First-principles data

copper hydroxide fluoride (P2_12_12_1)
functional: HSE06
calculated Eg^dir: 4.23 eV

nitrosyl iodide (Pnma)
functional: HSE06
calculated Eg^dir: 2.02 eV

Cs2Hf5O11 (C2/m)
functional: r2SCANh
average volume per atom: 14.8 Å³ per atom

Mg3VO4 (Cmmm)
functional: r2SCAN
crystal density: 4.12 g/cm3
ΔE vs. competing phases: 15 meV atom⁻¹
cohesive energy: 5.42 eV/atom

Pb2MgF6 (P3m1)
functional: r2SCAN+rVV10
average volume per atom: 13.3 Å³ per atom

LiEuOTe (P4/nmm)
functional: PBEsol
calculated band gap excluding the 4f states in the Hubbard-I limit: 1.6 eV

Rb3VF5 (P4/mmm)
functional: r2SCAN+U
site magnetic moment (max.): 2.26 μ_B
μ0M: 0.00 T
lowest energy among non-FM spin configurations, referenced to FM: -25 meV per magnetic atom

sodium orthothioborate (R-3c)
functional: PBE
calculated Eg^dir: 2.83 eV

strontium iodide (C2/m)
functional: r2SCAN
calculated Eg^dir: 4.66 eV

LiSc6Mg (P-6m2)
functional: PBE
net spin moment: 0.00 μB/atom

BaSrMn4P4 (P4/mmm)
functional: r2SCAN
site magnetic moment (max.): 3.66 μ_B
μ0M: 0.00 T

MgFeO2(OH) (P-3m1)
functional: r2SCAN+rVV10
average volume per atom: 9.8 Å³ per atom

Sm6MoTe2 (P-62m)
functional: a learned potential, on a structure that the potential relaxed and DFT didn't
volume of the MLFF-optimized structure without DFT optimization: 28.32 Å³ per atom
ΔEf with both energy and relaxation from an ML potential instead of DFT: -0.680 eV/atom
machine-learned force field energy above the hull of competing phases (MLFF-optimised geometry, not optimised by DFT): 166 meV atom⁻¹

GdMg2 (Fd-3m)
functional: PBE
bulk modulus B: 38 GPa

NaMg3InTe5 (P3m1)
functional: r2SCAN+rVV10
formation energy per atom: -0.88 eV/atom

CoPtO3 (C2/m)
functional: r2SCAN+U
average volume per atom: 10.7 Å³ per atom

cubic boron arsenide (F-43m)
functional: r2SCAN+rVV10
formation energy per atom: -0.12 eV/atom

ScCo2 (Fd-3m)
functional: PBE
site magnetic moment (max.): 1.13 μ_B
μ0M: 0.51 T
magnitude of the spin polarization at the Fermi level: 52 %
lowest energy among non-FM spin configurations, referenced to FM: 20 meV per magnetic atom

Cr2OSe2 (I4/mmm)
functional: r2SCAN+rVV10
crystal density: 5.20 g/cm3
cohesive energy: 4.42 eV/atom

Cu2CoO4 (P-1)
functional: r2SCANh
calculated energy band gap: 0.79 eV

Ho2CdS4 spinel
functional: G₀W₀@r2SCAN
remark: 4f levels left out
smallest vertical quasi-particle gap at the G₀W₀ level with an r²SCAN reference: 2.70 eV
Eg,dir − Eg (G0W0 on r2SCAN): 0.00 eV

calcium gadolinium aluminate (C2/m)
functional: PBE
net spin moment: 0.00 μB/atom

ScVO3 (Cc)
functional: r2SCAN+U+rVV10
net spin moment: 0.00 μB/atom

rubidium hexafluoroantimonate (R-3)
functional: r2SCAN
average volume per atom: 16.1 Å³ per atom

calcium metaborate (C2), ISPIN = 1
functional: r2SCAN
crystal density: 3.30 g/cm3
cohesive energy: 6.57 eV/atom
expt.: CaB2O4 (calciborite, Pccn): density 2.88 g/cm³

SrRh4Sn2 (I4/mcm)
functional: PBE
average volume per atom: 19.9 Å³ per atom

NiFeSe4 (P2_1/c)
functional: r2SCAN
net spin moment: 0.00 μB/atom

FePd2Au (P4/mmm)
functional: r2SCAN
net spin moment: 0.97 μB/atom

KHgBi (P6_3/mmc)
functional: r2SCAN
net spin moment: 0.00 μB/atom

Li6PdSn (Fm-3m)
functional: r2SCAN
net spin moment: 0.09 μB/atom

K4V5O14 (C2)
functional: r2SCAN+rVV10
remark: the magnetic order is undecided
site magnetic moment (max.): 0.61 μ_B
μ0M: 0.03 T

Na3Ni11Co3O28 (P1)
functional: r2SCAN+rVV10
crystal density: 4.35 g/cm3
ΔE vs. competing phases: 7 meV atom⁻¹
cohesive energy: 4.54 eV/atom
D(EF): 0.25 per eV per atom